Simulation summary

| Formula | System | Method | Remark | Log10 of the rate constant of crossing the barrier in s⁻¹ (from the adsorbed state, 800 °C) | Log10 of the rate constant of crossing the barrier in s⁻¹ (from the adsorbed state, 1000 °C) |
|---|---|---|---|---|---|
| otherwise H-passivated Si(001)-2×1 surface with rebonded SB steps | reaction AsH3(g) → AsH2* + H* (dissociative adsorption) at the two atoms of the upper terrace's last dimer (bare Si and bare Si), surface cell area 4.73 nm² | transition-state theory on r²SCAN+rVV10 | this method missed its lab check on barriers | 10.9 | 11.2 |